Relaxed structures from a DFT study of an adlayer of atomic Cl on Al-terminated D023-ZrAl3(110)

They can include metastable forms and reference structures, such as a clean host or a free molecule. Learned potentials proposed many of the starting structures, and made any amorphous part.

A slab (Al66Cl14Zr18), relaxed in rev-vdW-DF2 with the first 48 atoms held:
98
Lattice="12.1265 0 0 -0.2084 12.1247 0 0 0 25" pbc="T T F"
Al 6.063 0 6
Al 0.993 1.01 6
Al 8.05 2.021 6
Al 2.979 3.031 6
Al 10.036 4.042 6
Al 4.966 5.052 6
Al -0.104 6.062 6
Al 6.952 7.073 6
Al 1.882 8.083 6
Al 8.938 9.094 6
Al 3.869 10.104 6
Al 10.925 11.114 6
Al 3.529 0.505 7.417
Zr 10.662 1.439 7.417
Zr 5.437 2.602 7.417
Al 0.444 3.537 7.417
Al 7.502 4.546 7.417
Zr 2.508 5.481 7.417
Zr 9.41 6.644 7.417
Al 4.416 7.579 7.417
Al 11.474 8.588 7.417
Zr 6.481 9.523 7.417
Zr 1.256 10.685 7.417
Al 8.389 11.62 7.417
Al 6.063 0 8.834
Al 0.993 1.01 8.834
Al 8.05 2.021 8.834
Al 2.979 3.031 8.834
Al 10.036 4.042 8.834
Al 4.966 5.052 8.834
Al -0.104 6.062 8.834
Al 6.952 7.073 8.834
Al 1.882 8.083 8.834
Al 8.938 9.094 8.834
Al 3.869 10.104 8.834
Al 10.925 11.114 8.834
Zr 3.451 0.581 10.25
Al 10.584 1.516 10.25
Al 5.515 2.525 10.25
Zr 0.522 3.46 10.25
Zr 7.423 4.623 10.25
Al 2.43 5.558 10.25
Al 9.488 6.567 10.25
Zr 4.495 7.502 10.25
Zr 11.396 8.665 10.25
Al 6.403 9.599 10.25
Al 1.334 10.608 10.25
Zr 8.467 11.543 10.25
Al 8.034 1.992 11.568
Al 10.023 4.037 11.605
Al -0.1 6.075 11.605
Al 1.911 8.099 11.568
Al 3.876 10.117 11.613
Al 5.842 12.117 11.613
Al 0.99 1.015 11.697
Al 2.975 3.035 11.697
Al 4.97 5.048 11.7
Al 6.949 7.077 11.703
Al 8.934 9.096 11.703
Al 10.929 11.11 11.7
Zr 10.667 1.443 13.077
Zr 5.437 2.602 13.078
Zr 2.505 5.476 13.077
Zr 9.401 6.652 13.08
Zr 6.469 9.534 13.095
Zr 1.257 10.685 13.078
Al 3.499 0.534 13.181
Al 4.441 7.549 13.186
Al 8.42 11.596 13.186
Al 0.417 3.563 13.284
Al 7.488 4.568 13.252
Al 11.452 8.601 13.253
Al 8.091 2.057 14.274
Al 1.846 8.041 14.274
Al 6.106 0.035 14.393
Al 10.011 4.062 14.391
Al 12.001 6.087 14.392
Al 3.834 10.06 14.393
Al 1.033 1.058 14.589
Al 2.933 2.99 14.589
Al 5.016 5.1 14.582
Al 6.883 7.041 14.59
Al 8.969 9.163 14.59
Al 10.878 11.063 14.582
Cl 11.005 1.051 15.74
Cl 2.903 5.145 15.74
Cl 8.998 7.048 15.727
Cl 5.071 2.913 15.759
Cl 6.785 9.224 15.784
Cl 0.939 11.047 15.759
Cl 4.419 11.549 16.149
Cl 7.628 0.861 16.187
Cl 3.033 8.524 16.187
Cl 1.937 2.07 16.464
Cl 9.583 3.907 16.534
Cl 5.969 6.049 16.469
Cl 0.022 6.514 16.535
Cl 9.946 10.094 16.469

A slab (Al66Cl14Zr18), relaxed in rev-vdW-DF2 with the first 48 atoms held:
98
Lattice="12.1265 0 0 -0.2084 12.1247 0 0 0 25" pbc="T T F"
Al 6.063 0 6
Al 0.993 1.01 6
Al 8.05 2.021 6
Al 2.979 3.031 6
Al 10.036 4.042 6
Al 4.966 5.052 6
Al -0.104 6.062 6
Al 6.952 7.073 6
Al 1.882 8.083 6
Al 8.938 9.094 6
Al 3.869 10.104 6
Al 10.925 11.114 6
Al 3.529 0.505 7.417
Zr 10.662 1.439 7.417
Zr 5.437 2.602 7.417
Al 0.444 3.537 7.417
Al 7.502 4.546 7.417
Zr 2.508 5.481 7.417
Zr 9.41 6.644 7.417
Al 4.416 7.579 7.417
Al 11.474 8.588 7.417
Zr 6.481 9.523 7.417
Zr 1.256 10.685 7.417
Al 8.389 11.62 7.417
Al 6.063 0 8.834
Al 0.993 1.01 8.834
Al 8.05 2.021 8.834
Al 2.979 3.031 8.834
Al 10.036 4.042 8.834
Al 4.966 5.052 8.834
Al -0.104 6.062 8.834
Al 6.952 7.073 8.834
Al 1.882 8.083 8.834
Al 8.938 9.094 8.834
Al 3.869 10.104 8.834
Al 10.925 11.114 8.834
Zr 3.451 0.581 10.25
Al 10.584 1.516 10.25
Al 5.515 2.525 10.25
Zr 0.522 3.46 10.25
Zr 7.423 4.623 10.25
Al 2.43 5.558 10.25
Al 9.488 6.567 10.25
Zr 4.495 7.502 10.25
Zr 11.396 8.665 10.25
Al 6.403 9.599 10.25
Al 1.334 10.608 10.25
Zr 8.467 11.543 10.25
Al 6.093 0.012 11.571
Al 8.061 2.038 11.608
Al 10.036 4.042 11.619
Al 12.011 6.044 11.606
Al 1.853 8.072 11.572
Al 3.869 10.104 11.614
Al 0.989 1.012 11.697
Al 2.984 3.027 11.697
Al 4.962 5.056 11.697
Al 6.956 7.072 11.697
Al 8.945 9.087 11.697
Al 10.918 11.122 11.697
Zr 10.649 1.445 13.095
Zr 5.434 2.597 13.077
Zr 2.511 5.486 13.077
Zr 9.422 6.639 13.094
Zr 6.488 9.511 13.079
Zr 1.249 10.698 13.079
Al 0.476 3.512 13.184
Al 7.469 4.573 13.185
Al 11.448 8.623 13.2
Al 8.415 11.586 13.198
Al 3.513 0.506 13.275
Al 4.43 7.58 13.275
Al 1.912 8.132 14.279
Al 5.823 12.075 14.276
Al 7.995 1.948 14.386
Al 10.036 4.043 14.399
Al -0.049 6.134 14.381
Al 3.868 10.104 14.412
Al 1.024 1.074 14.588
Al 2.934 2.989 14.582
Al 5.01 5.097 14.582
Al 6.918 7.013 14.586
Al 8.998 9.128 14.587
Al 10.862 11.083 14.587
Cl 6.891 9.156 15.739
Cl 0.845 11.056 15.735
Cl 10.986 1.14 15.785
Cl 5.101 2.966 15.756
Cl 2.844 5.119 15.758
Cl 9.083 6.945 15.78
Cl 7.087 0.367 16.246
Cl 8.527 3.391 16.158
Cl 11.545 4.704 16.16
Cl 0.873 7.726 16.253
Cl 2.01 1.998 16.465
Cl 5.936 6.086 16.465
Cl 9.934 10.102 16.464
Cl 3.87 10.111 16.6

A slab (Al66Cl14Zr18), relaxed in rev-vdW-DF2 with the first 48 atoms held:
98
Lattice="12.1265 0 0 -0.2084 12.1247 0 0 0 25" pbc="T T F"
Al 6.063 0 6
Al 0.993 1.01 6
Al 8.05 2.021 6
Al 2.979 3.031 6
Al 10.036 4.042 6
Al 4.966 5.052 6
Al -0.104 6.062 6
Al 6.952 7.073 6
Al 1.882 8.083 6
Al 8.938 9.094 6
Al 3.869 10.104 6
Al 10.925 11.114 6
Al 3.529 0.505 7.417
Zr 10.662 1.439 7.417
Zr 5.437 2.602 7.417
Al 0.444 3.537 7.417
Al 7.502 4.546 7.417
Zr 2.508 5.481 7.417
Zr 9.41 6.644 7.417
Al 4.416 7.579 7.417
Al 11.474 8.588 7.417
Zr 6.481 9.523 7.417
Zr 1.256 10.685 7.417
Al 8.389 11.62 7.417
Al 6.063 0 8.834
Al 0.993 1.01 8.834
Al 8.05 2.021 8.834
Al 2.979 3.031 8.834
Al 10.036 4.042 8.834
Al 4.966 5.052 8.834
Al -0.104 6.062 8.834
Al 6.952 7.073 8.834
Al 1.882 8.083 8.834
Al 8.938 9.094 8.834
Al 3.869 10.104 8.834
Al 10.925 11.114 8.834
Zr 3.451 0.581 10.25
Al 10.584 1.516 10.25
Al 5.515 2.525 10.25
Zr 0.522 3.46 10.25
Zr 7.423 4.623 10.25
Al 2.43 5.558 10.25
Al 9.488 6.567 10.25
Zr 4.495 7.502 10.25
Zr 11.396 8.665 10.25
Al 6.403 9.599 10.25
Al 1.334 10.608 10.25
Zr 8.467 11.543 10.25
Al 6.075 0.007 11.613
Al 8.042 2.008 11.613
Al 10.006 4.024 11.567
Al 12.016 6.049 11.606
Al 1.895 8.089 11.606
Al 3.885 10.133 11.567
Al 0.99 1.014 11.7
Al 2.984 3.029 11.701
Al 4.968 5.047 11.703
Al 6.948 7.076 11.698
Al 8.943 9.091 11.697
Al 10.928 11.11 11.696
Zr 10.662 1.439 13.078
Zr 5.449 2.59 13.095
Zr 2.516 5.473 13.081
Zr 9.413 6.65 13.077
Zr 6.482 9.522 13.079
Zr 1.25 10.682 13.077
Al 3.5 0.527 13.185
Al 7.478 4.576 13.183
Al 8.419 11.591 13.183
Al 0.468 3.522 13.252
Al 4.431 7.556 13.253
Al 11.499 8.563 13.284
Al 10.075 4.085 14.269
Al 3.827 10.066 14.27
Al 8.085 2.064 14.392
Al -0.083 6.038 14.392
Al 1.908 8.062 14.393
Al 5.813 12.088 14.392
Al 1.04 1.06 14.584
Al 2.954 2.958 14.586
Al 5.037 5.079 14.593
Al 6.903 7.026 14.58
Al 8.986 9.137 14.587
Al 10.883 11.067 14.585
Cl 2.922 5.074 15.727
Cl 9.019 6.982 15.742
Cl 0.913 11.072 15.742
Cl 10.982 1.082 15.761
Cl 5.14 2.899 15.786
Cl 6.847 9.212 15.761
Cl 7.505 0.569 16.145
Cl 8.88 3.601 16.18
Cl 4.29 11.265 16.183
Cl 1.98 2.029 16.466
Cl 11.897 5.595 16.534
Cl 5.954 6.074 16.466
Cl 2.346 8.217 16.535
Cl 9.98 10.06 16.461

A slab (Al66Cl14Zr18), relaxed in rev-vdW-DF2 with the first 48 atoms held:
98
Lattice="12.1265 0 0 -0.2084 12.1247 0 0 0 25" pbc="T T F"
Al 6.063 0 6
Al 0.993 1.01 6
Al 8.05 2.021 6
Al 2.979 3.031 6
Al 10.036 4.042 6
Al 4.966 5.052 6
Al -0.104 6.062 6
Al 6.952 7.073 6
Al 1.882 8.083 6
Al 8.938 9.094 6
Al 3.869 10.104 6
Al 10.925 11.114 6
Al 3.529 0.505 7.417
Zr 10.662 1.439 7.417
Zr 5.437 2.602 7.417
Al 0.444 3.537 7.417
Al 7.502 4.546 7.417
Zr 2.508 5.481 7.417
Zr 9.41 6.644 7.417
Al 4.416 7.579 7.417
Al 11.474 8.588 7.417
Zr 6.481 9.523 7.417
Zr 1.256 10.685 7.417
Al 8.389 11.62 7.417
Al 6.063 0 8.834
Al 0.993 1.01 8.834
Al 8.05 2.021 8.834
Al 2.979 3.031 8.834
Al 10.036 4.042 8.834
Al 4.966 5.052 8.834
Al -0.104 6.062 8.834
Al 6.952 7.073 8.834
Al 1.882 8.083 8.834
Al 8.938 9.094 8.834
Al 3.869 10.104 8.834
Al 10.925 11.114 8.834
Zr 3.451 0.581 10.25
Al 10.584 1.516 10.25
Al 5.515 2.525 10.25
Zr 0.522 3.46 10.25
Zr 7.423 4.623 10.25
Al 2.43 5.558 10.25
Al 9.488 6.567 10.25
Zr 4.495 7.502 10.25
Zr 11.396 8.665 10.25
Al 6.403 9.599 10.25
Al 1.334 10.608 10.25
Zr 8.467 11.543 10.25
Al 6.049 0.001 11.628
Al 8.031 2.029 11.649
Al 10.027 4.06 11.649
Al -0.105 6.077 11.628
Al 1.892 8.086 11.632
Al 3.866 10.094 11.632
Al 1.005 1.006 11.698
Al 2.988 3.04 11.678
Al 4.962 5.048 11.695
Al 6.956 7.077 11.694
Al 8.931 9.085 11.678
Al 10.93 11.103 11.698
Zr 10.647 1.455 13.008
Zr 5.429 2.604 13.113
Zr 2.497 5.474 13.107
Zr 9.408 6.652 13.113
Zr 6.489 9.534 13.107
Zr 1.261 10.681 13.078
Al 3.433 0.577 13.192
Al 0.461 3.511 13.16
Al 7.458 4.589 13.215
Al 4.464 7.533 13.18
Al 11.401 8.683 13.192
Al 8.416 11.604 13.16
Al 6.052 0.012 14.422
Al 12.01 6.074 14.422
Al 1.848 8.115 14.414
Al 3.837 10.138 14.414
Al 8.132 1.995 14.48
Al 10.064 3.96 14.48
Al 0.75 1.138 14.612
Al 2.89 2.95 14.582
Al 4.989 5.084 14.6
Al 6.921 7.049 14.598
Al 9.018 9.184 14.584
Al 10.795 11.355 14.61
Cl 0.845 11.09 15.738
Cl 5.033 2.92 15.799
Cl 2.847 5.16 15.783
Cl 9.086 7.044 15.8
Cl 6.809 9.191 15.783
Cl 3.426 8.554 16.137
Cl 7.548 0.493 16.201
Cl 8.481 3.584 16.226
Cl 11.556 4.57 16.201
Cl 0.327 7.646 16.164
Cl 4.28 11.668 16.164
Cl 1.82 2.068 16.442
Cl 5.968 6.055 16.447
Cl 9.883 10.272 16.441

A slab (Al66Cl15Zr18), relaxed in rev-vdW-DF2 with the first 48 atoms held:
99
Lattice="12.1265 0 0 -0.2084 12.1247 0 0 0 25" pbc="T T F"
Al 6.063 0 6
Al 0.993 1.01 6
Al 8.05 2.021 6
Al 2.979 3.031 6
Al 10.036 4.042 6
Al 4.966 5.052 6
Al -0.104 6.062 6
Al 6.952 7.073 6
Al 1.882 8.083 6
Al 8.938 9.094 6
Al 3.869 10.104 6
Al 10.925 11.114 6
Al 3.529 0.505 7.417
Zr 10.662 1.439 7.417
Zr 5.437 2.602 7.417
Al 0.444 3.537 7.417
Al 7.502 4.546 7.417
Zr 2.508 5.481 7.417
Zr 9.41 6.644 7.417
Al 4.416 7.579 7.417
Al 11.474 8.588 7.417
Zr 6.481 9.523 7.417
Zr 1.256 10.685 7.417
Al 8.389 11.62 7.417
Al 6.063 0 8.834
Al 0.993 1.01 8.834
Al 8.05 2.021 8.834
Al 2.979 3.031 8.834
Al 10.036 4.042 8.834
Al 4.966 5.052 8.834
Al -0.104 6.062 8.834
Al 6.952 7.073 8.834
Al 1.882 8.083 8.834
Al 8.938 9.094 8.834
Al 3.869 10.104 8.834
Al 10.925 11.114 8.834
Zr 3.451 0.581 10.25
Al 10.584 1.516 10.25
Al 5.515 2.525 10.25
Zr 0.522 3.46 10.25
Zr 7.423 4.623 10.25
Al 2.43 5.558 10.25
Al 9.488 6.567 10.25
Zr 4.495 7.502 10.25
Zr 11.396 8.665 10.25
Al 6.403 9.599 10.25
Al 1.334 10.608 10.25
Zr 8.467 11.543 10.25
Al 6.064 0 11.626
Al 8.05 2.02 11.626
Al 10.036 4.042 11.626
Al -0.104 6.062 11.626
Al 1.883 8.083 11.626
Al 3.869 10.103 11.626
Al 0.99 1.007 11.684
Al 2.983 3.035 11.682
Al 4.963 5.049 11.684
Al 6.956 7.077 11.682
Al 8.935 9.09 11.684
Al 10.929 11.118 11.682
Zr 10.664 1.438 13.1
Zr 5.436 2.604 13.1
Zr 2.51 5.479 13.1
Zr 9.408 6.646 13.1
Zr 6.483 9.521 13.1
Zr 1.254 10.687 13.1
Al 3.47 0.563 13.184
Al 0.504 3.478 13.185
Al 7.442 4.605 13.184
Al 4.477 7.52 13.185
Al 11.415 8.646 13.184
Al 8.449 11.561 13.185
Al 6.064 0 14.405
Al 8.05 2.021 14.405
Al 10.036 4.042 14.405
Al -0.104 6.063 14.405
Al 1.883 8.083 14.405
Al 3.869 10.104 14.405
Al 1.03 1.046 14.59
Al 2.943 2.992 14.585
Al 5.003 5.088 14.59
Al 6.916 7.034 14.585
Al 8.975 9.129 14.59
Al 10.888 11.075 14.585
Cl 11.006 1.104 15.792
Cl 5.1 2.938 15.791
Cl 2.852 5.146 15.792
Cl 9.072 6.978 15.791
Cl 6.826 9.188 15.792
Cl 0.919 11.02 15.791
Cl 7.605 0.475 16.151
Cl 8.499 3.568 16.152
Cl 11.577 4.516 16.151
Cl 0.346 7.61 16.152
Cl 3.423 8.558 16.152
Cl 4.319 11.652 16.152
Cl 1.99 2.022 16.449
Cl 5.961 6.064 16.449
Cl 9.936 10.104 16.449

A slab (Al66Cl17Zr18), relaxed in rev-vdW-DF2 with the first 48 atoms held:
101
Lattice="12.1265 0 0 -0.2084 12.1247 0 0 0 25" pbc="T T F"
Al 6.063 0 6
Al 0.993 1.01 6
Al 8.05 2.021 6
Al 2.979 3.031 6
Al 10.036 4.042 6
Al 4.966 5.052 6
Al -0.104 6.062 6
Al 6.952 7.073 6
Al 1.882 8.083 6
Al 8.938 9.094 6
Al 3.869 10.104 6
Al 10.925 11.114 6
Al 3.529 0.505 7.417
Zr 10.662 1.439 7.417
Zr 5.437 2.602 7.417
Al 0.444 3.537 7.417
Al 7.502 4.546 7.417
Zr 2.508 5.481 7.417
Zr 9.41 6.644 7.417
Al 4.416 7.579 7.417
Al 11.474 8.588 7.417
Zr 6.481 9.523 7.417
Zr 1.256 10.685 7.417
Al 8.389 11.62 7.417
Al 6.063 0 8.834
Al 0.993 1.01 8.834
Al 8.05 2.021 8.834
Al 2.979 3.031 8.834
Al 10.036 4.042 8.834
Al 4.966 5.052 8.834
Al -0.104 6.062 8.834
Al 6.952 7.073 8.834
Al 1.882 8.083 8.834
Al 8.938 9.094 8.834
Al 3.869 10.104 8.834
Al 10.925 11.114 8.834
Zr 3.451 0.581 10.25
Al 10.584 1.516 10.25
Al 5.515 2.525 10.25
Zr 0.522 3.46 10.25
Zr 7.423 4.623 10.25
Al 2.43 5.558 10.25
Al 9.488 6.567 10.25
Zr 4.495 7.502 10.25
Zr 11.396 8.665 10.25
Al 6.403 9.599 10.25
Al 1.334 10.608 10.25
Zr 8.467 11.543 10.25
Al 1.855 8.087 11.549
Al 8.036 2.025 11.596
Al 3.869 10.134 11.625
Al 10.954 11.134 11.62
Al 6.043 0.017 11.674
Al 1.019 1.014 11.734
Al 10.071 4.039 11.655
Al 4.952 5.009 11.665
Al 12.006 6.033 11.655
Al 2.989 3.024 11.757
Al 6.911 7.06 11.77
Al 8.952 9.126 11.759
Al 4.231 7.653 13.034
Zr 6.452 9.579 12.952
Zr 10.647 1.431 13.091
Zr 2.469 5.53 13.105
Zr 9.376 6.668 13.119
Zr 1.248 10.67 13.14
Al 8.328 11.767 13.093
Zr 5.476 2.578 13.212
Al 0.465 3.505 13.16
Al 7.463 4.609 13.197
Al 11.406 8.606 13.186
Al 3.629 0.438 13.307
Al 1.722 8.031 14.297
Al 8.081 2.088 14.384
Al 9.92 4.098 14.449
Al 5.162 5.454 14.387
Al 10.653 10.966 14.372
Al 11.902 6.081 14.487
Al 1.081 1.042 14.624
Al 2.87 3.101 14.624
Cl 5.129 8.793 14.938
Cl 7.34 10.769 14.983
Al 3.187 10.218 15.122
Al 7.939 6.19 15.618
Al 9.908 8.053 15.596
Cl 11.161 1.092 15.706
Cl 4.981 3.492 15.71
Cl 2.54 5.169 15.748
Cl 1.034 11.082 15.899
Al 5.876 1.037 16.029
Cl 11.598 4.208 16.05
Cl 5.763 6.303 16.446
Cl 10.124 10.216 16.44
Cl 2.162 1.966 16.476
Cl 2.535 8.392 16.482
Cl 8.159 1.214 16.568
Cl 11.702 7.275 16.701
Cl 4.326 11.246 16.741
Cl 8.441 4.376 16.76
Cl 8.44 7.708 17.362
Cl 5.409 1.7 18.075

A slab (Al66Cl17Zr18), relaxed in rev-vdW-DF2 with the first 48 atoms held:
101
Lattice="12.1265 0 0 -0.2084 12.1247 0 0 0 25" pbc="T T F"
Al 6.063 0 6
Al 0.993 1.01 6
Al 8.05 2.021 6
Al 2.979 3.031 6
Al 10.036 4.042 6
Al 4.966 5.052 6
Al -0.104 6.062 6
Al 6.952 7.073 6
Al 1.882 8.083 6
Al 8.938 9.094 6
Al 3.869 10.104 6
Al 10.925 11.114 6
Al 3.529 0.505 7.417
Zr 10.662 1.439 7.417
Zr 5.437 2.602 7.417
Al 0.444 3.537 7.417
Al 7.502 4.546 7.417
Zr 2.508 5.481 7.417
Zr 9.41 6.644 7.417
Al 4.416 7.579 7.417
Al 11.474 8.588 7.417
Zr 6.481 9.523 7.417
Zr 1.256 10.685 7.417
Al 8.389 11.62 7.417
Al 6.063 0 8.834
Al 0.993 1.01 8.834
Al 8.05 2.021 8.834
Al 2.979 3.031 8.834
Al 10.036 4.042 8.834
Al 4.966 5.052 8.834
Al -0.104 6.062 8.834
Al 6.952 7.073 8.834
Al 1.882 8.083 8.834
Al 8.938 9.094 8.834
Al 3.869 10.104 8.834
Al 10.925 11.114 8.834
Zr 3.451 0.581 10.25
Al 10.584 1.516 10.25
Al 5.515 2.525 10.25
Zr 0.522 3.46 10.25
Zr 7.423 4.623 10.25
Al 2.43 5.558 10.25
Al 9.488 6.567 10.25
Zr 4.495 7.502 10.25
Zr 11.396 8.665 10.25
Al 6.403 9.599 10.25
Al 1.334 10.608 10.25
Zr 8.467 11.543 10.25
Al 8.052 2 11.576
Al 10.064 4.033 11.622
Al 1.864 8.098 11.61
Al 5.854 12.116 11.569
Al 0.973 1.008 11.678
Al 2.981 2.99 11.735
Al 4.948 5.02 11.657
Al -0.088 6.052 11.661
Al 3.869 10.153 11.706
Al 10.89 11.109 11.675
Al 6.936 7.07 11.786
Al 8.931 9.087 11.773
Zr 10.617 1.427 13.082
Zr 5.453 2.615 13.084
Al 7.486 4.546 13.145
Zr 2.505 5.446 13.122
Zr 9.409 6.576 13.105
Al 4.264 7.555 13.107
Zr 1.204 10.672 13.059
Al 8.445 11.575 13.137
Al 3.586 0.419 13.223
Al 0.514 3.398 13.207
Al 11.379 8.586 13.169
Zr 6.489 9.536 13.164
Al 6.124 0.028 14.292
Al 8.07 2.009 14.312
Al 10.047 3.934 14.404
Al 1.635 7.947 14.351
Al 1.062 0.873 14.53
Al 5.127 5.202 14.505
Al 11.889 5.909 14.507
Al 11.002 11.033 14.563
Al 2.961 2.92 14.665
Cl 4.843 8.728 14.946
Al 9.453 8.269 15.374
Cl 2.107 9.94 15.538
Al 8.2 5.835 15.614
Cl 7.633 9.566 15.62
Cl 5.093 2.934 15.744
Cl 11.036 0.977 15.781
Cl 2.842 5.018 15.776
Cl 7.473 0.718 16.158
Cl 11.587 4.233 16.202
Cl 0.536 7.246 16.294
Cl 2.083 1.717 16.433
Cl 6.018 6.112 16.399
Cl 10.672 9.907 16.523
Cl 8.4 3.833 16.62
Cl 9.142 7.062 17.364
Cl 4.565 11.463 17.384
Al 2.94 10.157 17.791
Cl 3.444 8.166 18.261
Cl 1.274 11.019 18.747

A slab (Al66Cl17Zr18), relaxed in rev-vdW-DF2 with the first 48 atoms held:
101
Lattice="12.1265 0 0 -0.2084 12.1247 0 0 0 25" pbc="T T F"
Al 6.063 0 6
Al 0.993 1.01 6
Al 8.05 2.021 6
Al 2.979 3.031 6
Al 10.036 4.042 6
Al 4.966 5.052 6
Al -0.104 6.062 6
Al 6.952 7.073 6
Al 1.882 8.083 6
Al 8.938 9.094 6
Al 3.869 10.104 6
Al 10.925 11.114 6
Al 3.529 0.505 7.417
Zr 10.662 1.439 7.417
Zr 5.437 2.602 7.417
Al 0.444 3.537 7.417
Al 7.502 4.546 7.417
Zr 2.508 5.481 7.417
Zr 9.41 6.644 7.417
Al 4.416 7.579 7.417
Al 11.474 8.588 7.417
Zr 6.481 9.523 7.417
Zr 1.256 10.685 7.417
Al 8.389 11.62 7.417
Al 6.063 0 8.834
Al 0.993 1.01 8.834
Al 8.05 2.021 8.834
Al 2.979 3.031 8.834
Al 10.036 4.042 8.834
Al 4.966 5.052 8.834
Al -0.104 6.062 8.834
Al 6.952 7.073 8.834
Al 1.882 8.083 8.834
Al 8.938 9.094 8.834
Al 3.869 10.104 8.834
Al 10.925 11.114 8.834
Zr 3.451 0.581 10.25
Al 10.584 1.516 10.25
Al 5.515 2.525 10.25
Zr 0.522 3.46 10.25
Zr 7.423 4.623 10.25
Al 2.43 5.558 10.25
Al 9.488 6.567 10.25
Zr 4.495 7.502 10.25
Zr 11.396 8.665 10.25
Al 6.403 9.599 10.25
Al 1.334 10.608 10.25
Zr 8.467 11.543 10.25
Al 8.041 1.979 11.64
Al 10.065 4.016 11.58
Al -0.094 6.002 11.571
Al 1.939 8.071 11.559
Al 3.892 10.137 11.611
Al 2.984 3.042 11.675
Al 4.984 5.073 11.691
Al 6.963 7.079 11.727
Al 8.908 9.053 11.683
Al 10.921 11.101 11.727
Al 0.992 0.994 11.755
Al 5.85 12.122 11.815
Zr 2.519 5.476 13.039
Zr 9.469 6.685 13.044
Al 11.78 8.351 12.998
Al 3.544 0.465 13.131
Zr 5.434 2.647 13.066
Al 0.542 3.45 13.147
Al 7.649 4.418 13.122
Zr 1.259 10.619 13.079
Zr 10.663 1.392 13.181
Zr 6.472 9.463 13.229
Al 8.44 11.349 13.164
Al 4.571 7.388 13.339
Al 10.203 4.085 14.258
Al 3.819 9.901 14.314
Al 0.024 5.989 14.394
Al 1.997 7.993 14.357
Al 3.092 2.945 14.535
Al 5.049 4.923 14.64
Al 10.822 10.464 14.581
Al 1.235 0.994 14.655
Cl 8.719 0.855 14.922
Cl 7.984 6.027 15.057
Al 7.813 2.938 15.228
Cl 9.979 8.224 15.165
Al 5.876 11.438 15.201
Cl 5.822 1.632 15.592
Cl 2.666 4.954 15.692
Cl 0.781 10.946 15.721
Cl 11.487 1.528 15.761
Al 6.004 7.632 15.768
Al 7.98 9.644 15.866
Cl 11.192 4.881 16.23
Cl 0.895 7.641 16.291
Cl 3.821 11.192 16.258
Cl 2.468 1.853 16.473
Cl 9.89 10.733 16.715
Cl 5.638 5.291 16.776
Cl 4.198 8.119 16.9
Cl 6.852 11.238 17.25
Cl 8.333 3.174 17.284
Cl 7.585 8.069 17.504

A slab (Al66Cl17Zr18), relaxed in rev-vdW-DF2 with the first 48 atoms held:
101
Lattice="12.1265 0 0 -0.2084 12.1247 0 0 0 25" pbc="T T F"
Al 6.063 0 6
Al 0.993 1.01 6
Al 8.05 2.021 6
Al 2.979 3.031 6
Al 10.036 4.042 6
Al 4.966 5.052 6
Al -0.104 6.062 6
Al 6.952 7.073 6
Al 1.882 8.083 6
Al 8.938 9.094 6
Al 3.869 10.104 6
Al 10.925 11.114 6
Al 3.529 0.505 7.417
Zr 10.662 1.439 7.417
Zr 5.437 2.602 7.417
Al 0.444 3.537 7.417
Al 7.502 4.546 7.417
Zr 2.508 5.481 7.417
Zr 9.41 6.644 7.417
Al 4.416 7.579 7.417
Al 11.474 8.588 7.417
Zr 6.481 9.523 7.417
Zr 1.256 10.685 7.417
Al 8.389 11.62 7.417
Al 6.063 0 8.834
Al 0.993 1.01 8.834
Al 8.05 2.021 8.834
Al 2.979 3.031 8.834
Al 10.036 4.042 8.834
Al 4.966 5.052 8.834
Al -0.104 6.062 8.834
Al 6.952 7.073 8.834
Al 1.882 8.083 8.834
Al 8.938 9.094 8.834
Al 3.869 10.104 8.834
Al 10.925 11.114 8.834
Zr 3.451 0.581 10.25
Al 10.584 1.516 10.25
Al 5.515 2.525 10.25
Zr 0.522 3.46 10.25
Zr 7.423 4.623 10.25
Al 2.43 5.558 10.25
Al 9.488 6.567 10.25
Zr 4.495 7.502 10.25
Zr 11.396 8.665 10.25
Al 6.403 9.599 10.25
Al 1.334 10.608 10.25
Zr 8.467 11.543 10.25
Al 8.04 2.022 11.498
Al 1.94 8.089 11.55
Al 6.061 0.004 11.586
Al 10.077 4.065 11.593
Al 4.929 4.996 11.587
Al -0.076 6.045 11.617
Al 3.877 10.164 11.643
Al 0.956 1.003 11.669
Al 8.863 9.066 11.675
Al 10.913 11.095 11.739
Al 2.972 2.995 11.769
Al 6.943 7.045 11.821
Al 11.758 8.412 13.009
Zr 10.546 1.422 13.122
Zr 5.532 2.62 13.109
Al 0.502 3.472 13.147
Al 7.654 4.61 13.11
Zr 2.576 5.484 13.107
Zr 1.252 10.685 13.061
Al 3.47 0.539 13.194
Zr 9.461 6.781 13.172
Al 4.308 7.676 13.156
Zr 6.383 9.515 13.177
Al 8.37 11.409 13.155
Cl 7.926 1.77 14.172
Al 5.365 5.468 14.235
Al 10.221 4.143 14.267
Al 5.687 12.023 14.318
Al 1.933 8.1 14.418
Al 1.02 1.088 14.453
Al 0.014 6.009 14.456
Al 3.715 10.215 14.498
Al 3.014 2.938 14.681
Cl 10.208 8.925 14.717
Al 10.344 11.294 15.005
Al 5.576 8.197 15.636
Cl 0.376 10.956 15.65
Cl 5.069 2.69 15.727
Cl 2.751 4.934 15.723
Cl 10.759 1.373 15.791
Al 7.932 4.673 15.793
Al 7.422 10.233 15.791
Cl 8.887 6.659 15.959
Cl 11.437 4.49 16.243
Cl 0.555 7.51 16.224
Cl 1.867 1.854 16.424
Cl 6.704 0.066 16.512
Cl 5.894 5.677 16.514
Cl 3.487 11.087 16.516
Cl 3.667 7.873 16.696
Cl 9.353 10.745 17.009
Cl 8.17 3.365 17.449
Cl 6.686 8.906 17.56
